DFT results

We ran ωB97X-D3(BJ) on gaseous Ge(OH)(acac)⁺ (doublet, cation of: (acetylacetonato)(hydroxo)germanium) and found that its minimum center–ligand bond length r(Ge–O) is 1.741 Å, its maximum Ge–O distance (central atom to ligand) is 1.825 Å, its smallest angle subtended at germanium by two bonded oxygen atoms is 97 degrees and its θ$_{max}$(O–Ge–O) is 106 degrees.
We ran r2SCAN on an O atom (bonded to 3 In; 3.99 Å from the defect) at interstitial H (charge +1; as a hydroxyl; nearest metals In at 2.8 Å, Zn at 2.9 Å, In at 3.0 Å, Zn at 3.0 Å and In at 3.1 Å) in InGaZnO$_4$ (amorphous, low density, 5.24 g/cm³) (remark: not checked against measurements; a learned potential made the glass; includes a lasting rearrangement of the glass; without the cell's charged background, about 0.2 eV higher per unit of positive charge; with the core hole its sign may differ) and found that its O 1s XPS binding energy shift (initial-state approximation) referenced to the mean of all O sites in the defect-free film is -0.13 eV and its O 1s binding energy shift in the initial-state approximation, relative to the same atom without the defect is -0.13 eV.
We ran B2GP-PLYP-D3(BJ)//ωB97X-D3(BJ) on the reaction NbCl$_4$(NCO)(g) + e⁻ → NbCl$_4$⁺(g) + NCO(g) + 2e⁻ (remark: not checked against measurements) and found that its 0 K thermochemical threshold energy is 11.06 eV.
When the band of the N-H stretch of hydrogen-bonded NH2 bonded to Al (one mode per cell) at the reacting site after the step N-H* + HfCl4 → N-HfCl3* + HCl on NH$_2$/H-terminated AlN(10-10) (one NH$_2$ on each surface Al, one H on each surface N) (simulation cell of 0.9 nm²) is calculated with PBEsol (remark: not checked against measurements; the product may have lower forms; rough, from few k-points), the total in-plane IR intensity per cell (both components added) is 740 km/mol.
When In-substituted wurtzite ZnO (cation-site fraction 12.5%) with compensating cation vacancies (cation-site fraction 6.25%) (zero stress, one Zn$_{39}$In$_6$O$_{48}$ special quasirandom structure (SQS), single-domain) is calculated with r2SCAN (remark: not checked against measurements), the piezoelectric stress constant e33 is 1.41 C/m², the piezoelectric stress constant e31 is -0.44 C/m², the piezoelectric stress constant e15 is -0.38 C/m² and the e$_{31}$,f is -1.24 C/m².
When W at the Σ5 (310)[001] symmetric tilt grain boundary in fcc Rh (on Rh sites, solute coverage 1.09 atoms/nm²) is calculated with PBEsol + Landauer transport (remark: the same calculation in r2SCAN missed its lab check on pure metals' clean boundaries; may not be converged), the ΔRA relative to the clean boundary is 0.029 fΩ m², the AR is 0.572 fΩ m², the electron reflection coefficient R (mean) is 57.4 % and the Landauer conductance divided by cross-sectional area is 1.003 ×10¹⁵ S/m².
When the reaction OH* + MeSH → SMe* + H2O (MeSH = methanethiol) on a-HfO$_2$ slab with 6.7 surface OH per nm² (1.19 nm² surface unit cell, gas-phase pressure of 10 Pa) is calculated with transition-state theory on r2SCAN+rVV10 (remark: this method missed its lab check on sticking probabilities; an unconfirmed saddle; one patch of a glass that a learned potential made; the product isn't quite the equation's; the saddle may be that of another motion; with estimated vibrations), the log10 of the net turnover frequency in s⁻¹ at 150 °C, neglecting competing reactions is 1.9, the log10 of the net turnover frequency in s⁻¹ at 250 °C, neglecting competing reactions is 2.3, the log10 of the net turnover frequency in s⁻¹ at 350 °C, neglecting competing reactions is 2.5 and the log10 of the net turnover frequency in s⁻¹ at 450 °C, neglecting competing reactions is 2.4.
When a Cl atom (in C3H7Cl2Si; bonded to Si; one of 2 alike) of the adsorbed product of the step Si-H* + Si(nPr)Cl3 → Si-Si(nPr)Cl2* + HCl on H–Si(100)(2×1) with one Si–H bond per dimer atom (surface coverage 0.85 nm⁻²) is calculated with PBEsol ΔSCF on r2SCAN+rVV10 geometries (remark: its lab check passed, but had no case like this; the product may have lower forms), the E$_B$(Cl 2p3/2) (adsorbate-free surface E$_{vac}$ = 0, calibrated to one experimental line) is 204.19 eV.
We ran optB88-vdW//rev-vdW-DF2 on SiCl* dissociation to Cl* and Si* on the Ru(0001) surface (remark: the same calculation in rev-vdW-DF2 missed its lab check) and found that its activation barrier relative to the adsorbed reactant is 0.47 eV.
We ran ωB97M-V//ωB97X-D3(BJ) on the gas-phase dissociation Cl2O⁻ (much stretched) → ClO + Cl⁻ (remark: not checked against measurements) and found that its 0 K dissociation energy is 0.36 eV.
When gaseous HfCp2Cl2 (10 Pa in 100 Pa N$_2$) is calculated with unimolecular rate theory on r2SCAN-D4//PBE0-D3(BJ) (remark: the same calculation in ωB97M-V missed its lab check on main-group rates), the upper-limit log10 k$_{tot}$ (k$_{tot}$ in s⁻¹), single-step unimolecular dissociation, all channels, 100 °C is -29.0, the upper-limit log10 k$_{tot}$ (k$_{tot}$ in s⁻¹), single-step unimolecular dissociation, all channels, 200 °C is -18.5, the upper-limit log10 k$_{tot}$ (k$_{tot}$ in s⁻¹), single-step unimolecular dissociation, all channels, 300 °C is -11.7, the upper-limit log10 k$_{tot}$ (k$_{tot}$ in s⁻¹), single-step unimolecular dissociation, all channels, 400 °C is -6.9 and the lower-limit temperature for total one-step unimolecular decomposition at 0.01 s⁻¹ is 550 °C.
When the homogeneous gas reaction in which MoOCl$_4$ and SiH(CH$_3$)$_3$ swap ligands to yield MoH(O)Cl$_3$ and SiCl(CH$_3$)$_3$ is calculated with CCSD(T)//ωB97X-D3(BJ) (remark: not checked against measurements), the heat of reaction ΔH at 298 K is -64.2 kJ/mol.
When the gas-phase reaction ZnHF → ZnF + H is calculated with ωB97M-V//PBE0-D3(BJ), the bond dissociation enthalpy at 298 K is 343.5 kJ/mol, the Gibbs free energy change of the reaction at 298 K and 1 bar is 309 kJ/mol, the Gibbs free energy change of the reaction at 500 K and 1 bar is 286 kJ/mol and the Gibbs free energy change of the reaction at 700 K and 1 bar is 262 kJ/mol.
When aqueous [As(OH)2(H2O)]⁺ (trigonal pyramidal, singlet) is calculated with B3LYP-D4/C-PCM with 12 explicit outer waters, the ⟨r(As–O$_{OH}$)⟩ is 1.785 Å, the mean arsenic–oxygen distance for inner-sphere water ligands is 1.939 Å, the mean number of solute–H···OH₂ hydrogen bonds to the outer waters is 4 and the mean number of H-bonds accepted by the solute from the outer waters is 2.5.
We ran HSE06+rVV10 on r2SCAN+rVV10 geometries on K adatom on free-standing DV-graphene with 4 rim C atoms exchanged for O (remark: the same calculation in r2SCAN+rVV10 missed its lab check) and found that its binding strength at the deepest site, measured from the isolated atom (positive if bound) is 1.90 eV, its saddle-point energy for permeation relative to the free atom is 1.62 eV, its ΔE at the most stable site, relative to an adatom on the defect-free sheet is -0.56 eV and its E$_{TS}$ for penetration vs. adatom on the pristine sheet is 2.96 eV.
When the reaction SiH2Cl* + H* → SiH2* + HCl(g) (elimination from an adsorbed fragment; the group's Cl leaves with the other site's H, and its Si atom bonds to that site) at two neighbouring atoms of a step's edge (Si-SiH2Cl and Si-H) on 4H-polytype SiC, (000-1) surface with bilayer steps, remaining dangling bonds terminated by H (surface supercell of 2.62 nm²) is calculated with transition-state theory on r2SCAN+rVV10 (remark: not checked against measurements), the log₁₀ of the first-order rate constant for barrier crossing at 1100 °C, in s⁻¹ is 4.3, the log₁₀ of the first-order rate constant for barrier crossing at 1350 °C, in s⁻¹ is 5.7 and the log₁₀ of the first-order rate constant for barrier crossing at 1600 °C, in s⁻¹ is 6.8.
When the reaction IrI2* → IrI* + I* on Si-terminated IrSi(011) (axes b < a < c) is calculated with rev-vdW-DF2 (remark: this method missed its lab check), the activation barrier relative to the adsorbed reactant is 0.29 eV.
We ran ωB97X-D3(BJ) on gaseous Ga(C5Me5)Me (name: methyl(pentamethylcyclopentadienyl)gallium) and found that its net Hirshfeld charge on the Ga atom is 0.25 e, its Hirshfeld charge on the pentamethylcyclopentadienyl ligand is -0.10 e, its net Hirshfeld charge on the Me ligand is -0.15 e, its unpaired spin population on gallium from Hirshfeld analysis is 0.55, its Hirshfeld spin population on the pentamethylcyclopentadienyl ligand is 0.20 and its net Hirshfeld spin population (α − β) on Me is 0.26.
We ran HSE06 on r2SCAN+rVV10 geometries on substitutional Al on the Zr site with a paired O vacancy at the 180° domain boundary on the (100) plane in polar Pca2₁ ZrO$_2$ (with the tetragonal pattern reversed and the polar layers in register, charge +1, defect at (0, 0, 0) and (-0.25, -0.25, 0.25) of the non-polar parent's cell, 3-fold O site, one defect per 51 Å² of wall, wall moving with oxygen crossing the cation plane) (remark: not checked against measurements; the wall slides freely from some places; uncorrected for its images' field, which can attract the wall) and found that its largest overall uphill energy for the domain wall to get past the defect, easier of the two directions is 0.812 eV and its E$_a$ for domain-wall motion past the defect (overall, hard direction) is 1.011 eV.
We ran r2SCAN + harmonic transition-state theory on an N DB with three Ga back bonds near the Si$_3$N$_4$/GaN interfaces on the polar faces (0.8 Å into the GaN from interface 2, the N face, (000-1), of GaN against Si3N4, total charge 0, reaction: N-H → bare N + H on a nearby anion) (remark: one path at one site in one model; only H's modes are counted; no tunnelling; not checked against measurements) and found that its hydrogen/deuterium rate ratio of the forward reaction at 125 °C is 3.9, its hydrogen/deuterium rate ratio of the forward reaction at 400 °C is 2.4, its ratio of reverse rate constants for H and D, k$_r$(H)/k$_r$(D), at 125 °C is 3.7 and its ratio of reverse rate constants for H and D, k$_r$(H)/k$_r$(D), at 400 °C is 2.3.
When a N-for-O substitution in hafnium zirconate (Pc, monoclinic) (polar orthorhombic phase, Hf and Zr in alternate (001) planes, charge 0, spin 1/2, on the O site with 2 Hf and 1 Zr at a mean 2.11 Å, about C1 symmetry, nucleus: N with 2 Hf at 2.10 to 2.18 Å and 1 Zr at 2.20 Å, part of the defect and with the most spin) is calculated with r2SCAN on HSE06 geometries (remark: this charge is never the stable one), the ¹⁴N quadrupole coupling constant e²qQ/h is 5.93 MHz and the local spin population from Voronoi analysis is 0.823 electrons.
When an O atom (bonded to 1 Ga and 2 Zn; 2.71 Å from the defect) at interstitial H (charge -1; as H on metal; nearest metals Ga at 1.6 Å, Ga at 2.3 Å, Zn at 2.6 Å, Zn at 3.1 Å and Zn at 3.3 Å) in amorphous In-Ga-Zn-O (In:Ga:Zn = 1:3:6) is calculated with r2SCAN (remark: such values missed their lab check; a learned potential made the glass; usually not the lowest form at this charge), the ¹⁷O quadrupolar coupling constant C_Q is 4.59 MHz and the asymmetry parameter of the nuclear quadrupole interaction is 0.85.
When gaseous [InCl2(OH)]2 is calculated with PBE0-D3(BJ), the permanent dipole moment is 0.03 D, the energy of the highest occupied molecular orbital is -9.28 eV, the theoretical energy difference between the LUMO and the HOMO is 6.55 eV, the zero-point energy (ZPE) is 87.0 kJ/mol, the standard molar entropy S°_m(298 K) is 494 J/(mol K) and the harmonic vibrational frequency of the most intense IR band is 463 1/cm.
When the aqueous cleavage of the Ge-O bond of Ge(OH)3-OSi(OH)3 (a cluster model of SiGe's oxide) by OH⁻ (3 further explicit waters, etchant at 1 mol/L, associative path) is calculated with ωB97M-V/C-PCM//B3LYP-D4 (remark: this method missed its lab check), the Gibbs energy change ΔG for forming the prereaction complex from the separated reactants at 25 °C is -35.2 kJ/mol, the Gibbs free energy difference ΔG at 25 °C of transition state 1 (Ge-O formation accompanied by H transfer) with respect to the sum of the isolated reactants is -19.1 kJ/mol, the free energy of the adduct intermediate relative to the isolated reactants at 25 °C is -45.8 kJ/mol, the relative free energy of TS2 at 25 °C (Ge-O cleavage, separated reactants taken as zero) is -15.3 kJ/mol and the relative Gibbs energy of the post-reaction complex (25 °C, separated reactants as zero) is -22.0 kJ/mol.
We ran rev-vdW-DF2 on CH$_3$Cl surface species on a TaSi$_2$(10-12) slab with silicon termination (remark: this method missed its lab check on binding energies) and found that its harmonic Gibbs free energy of adsorption at 10 Pa and 200 °C is 0.77 eV, its harmonic Gibbs free energy of adsorption at 10 Pa and 300 °C is 0.99 eV and its harmonic Gibbs free energy of adsorption at 10 Pa and 400 °C is 1.21 eV.
We ran r2SCAN+rVV10 on a C atom (in C2H3O; bonded to O and C, and to N of the surface) of reacted acetic acid (split into C2H3O (on N and Si) and OH (on Si)) on bare (0001) face of beta-Si$_3$N$_4$ (surface coverage 0.67 nm⁻²) (remark: the surface is metastable, as it has a lower form; other products may be lower) and found that its bond length d(C-O) is 1.29 Å, its bond length d(C-C) is 1.48 Å, its C(adsorbate)-N(surface) bond distance is 1.33 Å and its vertical distance above the highest heavy atom of the adsorbate-free surface is 0.9 Å.
We ran r2SCAN on C on Mg's site in MgO (Fm-3m) (charge -2, 2 unpaired electrons, C relaxed off the site, like an interstitial beside a vacancy) and found that its d(C–O) for the nearest O atom among the neighbours of C and of its original site is 1.36 Å, its k$_{stretch}$(C–O) for the O closest to C among those adjacent to it or to its initial site is 35.6 eV/Å², its interatomic distance from C to each of its 2 nearest Mg among the neighbours of C and of its original site is 2.09 Å, its C–Mg stretching force constant for the 2 nearest Mg atoms among the neighbors of C and of its initial site is 7.5 eV/Å², its interatomic distance from C to each of its 2nd to 3rd nearest O among the neighbours of C and of its original site is 2.64 Å and its C–O stretching force constant for the 2nd to 3rd nearest O atoms among the neighbors of C and of its initial site is 2.0 eV/Å².
When an O atom (bonded to 1 In and 3 Zn; 3.35 Å from the defect) at an O vacancy holding two H (charge +2; as one H on metal and a hydroxyl; the missing O was bonded to 3 In and 1 Ga; nearest metals Ga at 1.8 Å, In at 2.3 Å, In at 2.5 Å, In at 2.5 Å and Ga at 3.6 Å) in amorphous In-Ga-Zn-O (In:Ga:Zn = 2:1:2) is calculated with HSE06 on r2SCAN geometries (remark: such values missed their lab check; a learned potential made the glass), the ¹⁷O quadrupolar coupling constant C_Q is -4.38 MHz.
We ran r2SCAN on r2SCAN+rVV10 geometries on a surface O atom (bonded to Si, and to O of the adsorbate; 1.8 Å below the adsorbate-free surface's top heavy atom) beside adsorbed atomic O on α-quartz SiO2(0001) with 9.7 geminal silanols per nm² (coverage 0.70 per nm²) (remark: at best metastable, as a reacted form is lower; a bond of the surface opens; less sure, as electrons probably drifted into a level that the hole pulls down) and found that its Bader charge on core-ionised O, counting the hole's positive charge is -0.47 e.
When the reaction Al(TMEDA)* + 3 F* → Al vacancy + AlF3(TMEDA)(g) (TMEDA = tetramethylethylenediamine) at a top Al atom (originally bonded to 3 O and 3 F) on fluorinated α-Al2O3(0001), with 15.3 F per nm² (1.37 nm² cell) is calculated with RPBE//r2SCAN+rVV10 (remark: not checked against measurements; a state may be metastable), the desorption energy (E$_{des}$) of the etch product is 0.40 eV.
When wz-GaN with a cation-site Y concentration of 33.3% (Ga$_{32}$Y$_{16}$N$_{48}$ SQS (one configuration), (0001) film strained biaxially by +1%, homogeneous +P to -P or reverse switching through the layered hexagonal structure) is calculated with r2SCAN (remark: the same calculation in r2SCAN+rVV10 missed its lab check; real films switch at far lower fields), the intrinsic switching field from the maximum slope of the energy path, forward is 26.0 MV/cm and the intrinsic switching field from the maximum slope of the energy path, backward is 26.3 MV/cm.
We ran r2SCAN on the complex formed by an In-for-Ga substitution and interstitial H in wurtzite gallium(III) nitride (P6$_3$mc, hexagonal) (charge +1, Cs symmetry, local vibrational mode: the highest of 6, mainly a stretch of N-H) and found that its fraction of the mode's kinetic energy localized on the defect's H atom is 0.93, its fraction of the mode's kinetic energy on one N atom 1.03 Å from the defect H atom is 0.07 and its angle between the c axis and the displacement of the defect H atom is 72 degrees.